We ran HSE06 on monoclinic CdHgZnS3 (space group Cm) and found that its calculated band gap is 1.73 eV. We ran vdW-DF2 on orthorhombic MgGePAs (space group I2_12_12_1) and found that its calculated band gap is 0.56 eV. Measurements on Nb2O5 (C2/m) find a highest zone-centre phonon of 995 cm⁻¹ (N, 298 K). When monoclinic Nb2O5 (space group C2/m) is calculated with PBEsol (remark: without LO-TO splitting), the highest zone-center phonon frequency is 950 cm-1. When orthorhombic CuC2N3 (space group Cmcm) is calculated with optB88-vdW, the shear modulus (Hill average) is 4.59 GPa, the Young's modulus (Hill average) is 12.84 GPa and the Poisson's ratio (Hill average) is 0.397. We ran r²SCAN+D3(BJ) on In3Ga2P2Sb3 (space group C2) and found that its calculated band gap is 0.62 eV. When cubic AgAu3In8 (space group Pm-3m) is calculated with r2SCAN, the density is 9.385 g/cm³, the mean distance to the nearest neighbour is 2.853 Å, the lattice constant a is 6.590 Å, the mean distance from Au to its 8 nearest neighbours is 2.853 Å and the mean distance from Ag to its 8 nearest neighbours is 2.854 Å. We ran HSE06 on tetragonal CrFeSe2 (space group P-4m2) (remark: not the ground state) and found that its net magnetic moment is 1.41 μB/atom. We ran r2SCAN on rhombohedral BaGa (space group R-3m) (uniaxially strained by +3% along [11-20]) and found that its volume is 40.3 Å³/atom. We ran HSE06 on CaMgAgY (space group F-43m) (+3.6% uniaxial strain along [110]) and found that its density of states within about 0.2 eV of the Fermi level is 0.646 states/eV per atom, its mean Fermi velocity is 5.391 10⁵ m/s, its energy relative to the unstrained cell is 6.227 meV/atom and its uniaxial stress, positive in tension is 2.116 GPa. We ran PBEsol on HgMg3Te4 (space group Amm2) (-1% uniaxial strain along [001]) and found that its calculated smallest direct gap is 0.931 eV. When tetragonal ZrVAl2 (space group I4/mmm) is calculated with HSE06 (remark: without LO-TO splitting), the highest zone-center phonon frequency is 317 cm-1. We ran r2SCAN on orthorhombic NbCrCo (space group Imma) and found that its density of states within about 0.2 eV of the Fermi level is 1.254 states/eV per atom. When trigonal CrTiSi2C4 (space group P3m1) is calculated with HSE06, the formation energy is 0.02 eV/atom. We ran SevenNet-0+D3(BJ) (machine-learned potential) on monoclinic BaSiS3 (space group C2/m) and found that its volume is 24.9 Å³/atom. When monoclinic Ac3LuO6 (space group Cm) is calculated with HSE06, the volume is 17.4 Å³/atom. We ran WC on hexagonal La2CdCuSi2 (space group P-6m2) and found that its density of states within about 0.2 eV of the Fermi level is 0.801 states/eV per atom. When rhombohedral SrSb2SnO6 (space group R3) is calculated with PBEsol, the bulk modulus is 28 GPa. We ran PBEsol on monoclinic Sr2Mg2Pd2SnGe3 (space group C2) and found that its formation energy is -0.61 eV/atom. We ran r2SCAN on magnetite (Fe3O4) (pressure: 10 GPa) and found that its calculated band gap is 0.00 eV. We ran SevenNet-0 (machine-learned potential) on tetragonal La2Pd2PNO2 (space group P4mm) (remark: doubtful: it relaxed to a cell whose proportions differ from the given one's by over 8%; without LO-TO splitting) and found that its highest zone-center phonon frequency is 456 cm-1. We ran PBEsol on orthorhombic W3VSe4Te4 (space group Pmm2) and found that its density of states within about 0.4 eV of the Fermi level is 0.327 states/eV per atom. When cubic MoGe (space group Pm-3m) is calculated with HSEsol, the calculated band gap is 0.00 eV. We ran PBEsol on vacancy-ordered double perovskite Cs2HfBr6 (space group Fm-3m) and found that its static dielectric constant is 7.4. When tetragonal LuInV2O8 (space group I-4m2) is calculated with PBEsol, the mean electron effective mass is 1.83 m_e.